Computed values

Q: What does PBE+D3(BJ) give for TeSe5 in C2, No. 5 (C2-ordered, unlike-pair fraction 17%)?
A: The configurational energy relative to the ordered C2 structure containing 33% unlike pairs is 2.848 meV atom⁻¹.